Calculated properties

[DFT (r2SCAN)] Al₂GaIn₂N₅ (I4̄m2, No. 119): hole effective mass (harmonic mean over directions) = 0.447 m0
[optB88-vdW] Lu2TaNbO8 (P2): theoretical bandgap = 3.5 eV
[DFT (r2SCAN)] HfSi6C7 (Imm2): conduction-band effective mass = 0.39 m0
[r²SCAN+D3(BJ)] Ta₂PdSe₆ (C2/m, No. 12): volume = 22 Å³ per atom
[DFT (LDA)] Ge2HfSiO8 (Pmmm), on the lattice of Ge2TiSiO8: hole effective mass (harmonic mean over directions) = 1.631 m0
[DFT (r2SCAN)] ordered CdTe₀.₇₅Se₀.₂₅ (P4̄3m, No. 215), under biaxial strain of -1.6% in the (001) plane: conduction-band effective mass = 0.09 m0
[DFT (r2SCAN)] NiPtLa₂ (Pmc2₁, No. 26): density = 9.169 g cm⁻³, avg. NN distance r_NN = 2.923 Å, unit-cell parameter a = 4.501 Å, b-axis lattice constant = 5.716 Å, length of lattice vector c = 7.484 Å, avg. NN distance at the Ni site (9 neighbors) = 3.017 Å
[hybrid DFT (HSE06)] Zr₃CaSr₂O₉ (Pm, No. 6): theoretical minimum direct band gap = 5.470 eV
[hybrid DFT (HSE06)] Rb₄TeSSe₄ (Cm, No. 8): volume = 36 Å³ per atom
[rSCAN] SnAlAgS₄ (C2, No. 5): conduction-band effective mass = 0.34 m0
[DFT (PBEsol)] W₂TaN₃ (R32, No. 155): elastic stiffness c33 = 779.1 GPa, elastic stiffness c44 = 163.8 GPa, Poisson's ratio (Voigt–Reuss–Hill average) = 0.277, polycrystalline longitudinal elastic wave velocity v_l = 6.446 km/s, aggregate shear-wave velocity V_S = 3.581 km/s, Debye temperature (elastic) = 546.9 K
[optB86b-vdW] Zn2HgS2Te (I-4m2), at 6 GPa: hole effective mass (harmonic mean over directions) = 0.165 m0
[CHGNet 0.3.0 (machine-learned potential)] CuAu (Pm3̄m, No. 221), under biaxial strain of -1.2% in the (001) plane: strain energy = -0.087 meV per atom, mean biaxial stress (tension positive) = 0.138 GPa
[HSE03+SOC] Al₆Cu₂AgCo (P3m1, No. 156): volume = 15 Å³ per atom
[DFT (r2SCAN)] Pt₇Co (Fm3̄m, No. 225), under biaxial strain of +2% in the (001) plane: volume = 15 Å³ per atom
[DFT (PBEsol)] AgPd₂RhMg₄ (R3̄m, No. 166) (remark: doubtful: two programs disagree under PBEsol): n at 193 nm = 1.086